Computed values

Sn_In + F near the interface of amorphous HfO2 on amorphous In2O3 (3.0 Å into the a-In2O3 from interface 1) was studied in DFT-HSE06 (remark: one site in one model; not checked against measurements), where its F dissociation energy to interstitial F 5.8 Å into a-In2O3, EF at the CBM of a-In2O3 equals 0.09 eV.